Computed values

| Formula | Case | Theory | Bader charge on K for defect charge state q = +4 [e] | Bader charge on K for defect charge state q = +3 [e] | Bader charge on K for defect charge state q = +2 [e] | Bader charge on K for defect charge state q = -2 [e] | Bader charge on K for defect charge state q = -4 [e] |
|---|---|---|---|---|---|---|---|
| anosovite-type Ta3N5 | K dopant on a Ta site, 8f Wyckoff site, 6 N neighbours, mean distance 2.09 Å | r²SCAN | 0.80 | 0.77 | 0.76 | 0.77 | 0.72 |